DFT results

| Crystal | Space group | Functional | Ratio of absorption cross-section to particle volume for a small sphere suspended in water at wavelengths of 400 to 700 nm [μm²/μm³] | Ratio of absorption cross-section to particle volume for a small sphere suspended in water at wavelengths of 700 to 1350 nm [μm²/μm³] |
|---|---|---|---|---|
| ZrIr2Ge | Cmcm | r2SCAN | 11 | 4.6 |
| Hf3CoPd2Al3 | P-62m | r2SCAN | 12 | 3.8 |
| Hf4AuS8 | F-43m | r2SCAN | 8.0 | 2.1 |
| CaMg3In4 | P4/mmm | r2SCAN | 13 | 1.5 |
| Sc5RuCu4 | P4/mmm | r2SCAN | 22 | 8.9 |
| Ir2RhW2B5 | Imm2 | r2SCAN | 12 | 4.3 |
| AlPd5Sc6 | Cmmm | r2SCAN | 27 | 7.7 |
| pentaniobium trisilicide | I4/mcm | r2SCAN | 12 | 4.3 |
| Sn2CaBa2Sb4 | C2/m | r2SCAN+rVV10 | 12 | 7.4 |
| Ag6S2F | C2/m | r2SCAN | 12 | 4.8 |
| AuPdYSi2 | I-4m2 | r2SCAN | 18 | 7.0 |
| ZrLaAsO | P4/nmm | r2SCAN | 9.4 | 12 |